According to RPBE on rescaled r2SCAN geometries, N trapped at a vacancy of Ru in RuTi in Pm-3m (remark: not checked against measurements) has a log₁₀ c_v for 50% N trapping at 100 °C (c_v in vacancies per host atom) of -21.9, a log₁₀ c_v for 50% N trapping at 400 °C (c_v in vacancies per host atom) of -12.3 and a log₁₀ c_v for 50% N trapping at 800 °C (c_v in vacancies per host atom) of -7.9.